Simulation summary

trigonal ZrCr2SiC4 in P3m1; MACE-MPA-0 (machine-learned potential); softest optical mode frequency at q = 0 (negative if unstable): 71.99 cm⁻¹
monoclinic NbOBrI2 in C2/m; rev-vdW-DF2; volume: 29.1 Å³/atom
trigonal V2Sn2S3Se5 in P3m1, spins ferromagnetic; HSEsol; largest on-site spin moment: 1.424 μB
CoAlF6 in R-3; r2SCAN; net magnetization: 0.50 μB/atom